When AsNbO5 [P4/nmm] (lattice fixed to that of NbPO5) is calculated with HSE06@PBE, the calculated min. direct gap is 6.005 eV.
When GaN ((10-10)-plane biaxial strain: +1.6%) is calculated with PBE, the lowest ω_opt(Γ) (< 0 if imaginary) is 136.2 cm-1.
We ran MACE-MPA-0 (machine-learned potential) on Cu3Ni2 [C2/m] ((001)-plane biaxial strain: -2%) and found that its strain energy is 6.620 meV/atom and its average in-plane stress (tensile positive) is -4.828 GPa.
When FeMn6Ni [Pm-3] is calculated with r2SCAN (remark: doubtful), the average volume per atom is 10.4 Å3/atom.
We ran MACE-MPA-0 (machine-learned potential) on HfSn3Se8 [I-42m] and found that its C11 is 55.55 GPa, its C12 is 65.01 GPa, its C13 is 38.16 GPa, its C33 is 53.97 GPa and its C44 is -8.46 GPa.
We ran PBEsol on ordered V5Sn1.5Si1.5 [P-62m] ((10-10) biaxial strain, ε_∥ = -3.6%, ε_⊥ = 0) and found that its calculated electronic band gap is 0.00 eV.
We ran MS2 on ordered Zr0.25Ti0.75Se2 [P-4m2] ((100)-plane biaxial strain: -2%) and found that its N(E) within ~0.4 eV of E_F is 0.347 states/eV per atom.
When Ba2O6PbZr [P4/mmm] is calculated with SevenNet-l3i5 (machine-learned potential), the C44 is 67.66 GPa.